First-principles data

Calculations on Bi<sub>2</sub>SeS<sub>2</sub> (#62) with HSE06+D3 yield a formation energy from the elements of -0.4 eV/atom.
Calculations on Cu<sub>2</sub>BeGeTe<sub>4</sub> (#121) with r2SCAN+rVV10 yield a formation energy from the elements of -0.2 eV/atom.
With DFT (r2SCAN), we obtain for hexagonal YGaO<sub>3</sub> (#185) a formation energy from the elements of -3.0 eV/atom.
Calculations on Li<sub>2</sub>MgGe (#216) with r2SCAN+rVV10 yield a formation energy from the elements of -0.4 eV/atom.
Calculations on Zn2GeSiAs4 (I-4) with r2SCAN+rVV10 yield a formation energy from the elements of -0.2 eV/atom.
Calculations on PbBi2Nb2O9 (Cmc21) with hybrid DFT (HSE06) yield a formation energy from the elements of -2.0 eV/atom.
With r2SCANh, we obtain for Ag<sub>16</sub>Al<sub>15</sub>BSe<sub>8</sub>S<sub>24</sub> (#1) a formation energy from the elements of -0.9 eV/atom.
With DFT (r2SCAN), we obtain for Sr<sub>3</sub>Al<sub>2</sub>As<sub>4</sub> (#15) a formation energy from the elements of -1.2 eV/atom.
Calculations on Pd<sub>4</sub>Ag<sub>5</sub> (#139) with DFT (r2SCAN) yield a formation energy from the elements of -0.1 eV/atom.
With DFT (PBEsol), we obtain for Ir<sub>3</sub>Si (#140) a formation energy from the elements of -0.4 eV/atom. In the lab, it shows a formation enthalpy of -36.7 kcal/mol (298 K).
Calculations on PrCuS₂ (#14) with DFT (r2SCAN) yield a formation energy from the elements of -1.6 eV/atom.
Calculations on AuBr<sub>3</sub> (#14) with r2SCAN+rVV10 yield a formation energy from the elements of -0.2 eV/atom.
Calculations on In<sub>4</sub>GeSe<sub>4</sub> (#205) with r2SCAN+rVV10 yield a formation energy from the elements of -0.6 eV/atom.
Calculations on LaZn3As3 (Pnma) with r2SCAN+D4 yield a formation energy from the elements of -0.7 eV/atom.
With r2SCAN+rVV10, we obtain for CsCrO3Cl (P21/c) a formation energy from the elements of -1.9 eV/atom.
Calculations on Hf<sub>5</sub>Te (#12) with DFT (r2SCAN) yield a formation energy from the elements of -0.2 eV/atom.